compound; symmetry; method; states at the Fermi level [per eV per atom]
Ag2PtLa3; Cmmm, orthorhombic; r²SCAN; 0.85
Zr6C5; C2/m, monoclinic; r²SCAN; 0.23
SnHf4C2P; P-6m2, hexagonal; r²SCAN; 0.22
NH4AgBr3; P-4m2; r²SCAN; 0.15
CoNi3Pt12; P4/mmm; r²SCAN; 1.16
Ni4CoBa2Ge4; C2/m, monoclinic; r²SCAN; 0.58
TiRh3Ga2; Cmmm; r²SCAN; 0.42
Ru2Ge; Pnma, orthorhombic; r²SCAN; 0.79
NbTa4Se10; R3m, rhombohedral; r²SCAN+rVV10; 0.44
PtPd2Ta; I-4m2, tetragonal; r²SCAN; 0.32
MgMnAu4; P4/mmm; r²SCAN; 0.31
Sn3PtPdRhLa3; P-6, hexagonal; r²SCAN; 0.31